| crystal | symmetry | case | theory | result |
|---|---|---|---|---|
| intermetallic TiW | Cmmm, #65 | (100)-oriented surface, slab thickness = 6.3 Å | PBEsol | density of states within about 0.2 eV of the Fermi energy 1.719 states/eV per atom |
| Se1 Te1 Zn2 | Pmn21, #31 | - | PBEsol | formation energy from the elements -0.51 eV per atom |
| PtSn4 | C2/c | neutral O interstitial, 30-atom cell | PBEsol | density of states within about 0.4 eV of the Fermi energy 0.335 states/eV per atom |
| titanium cobalt silicide TiCoSi | P-62m, #189 | - | LDA | density of states within about 0.2 eV of the Fermi energy 0.767 states/eV per atom |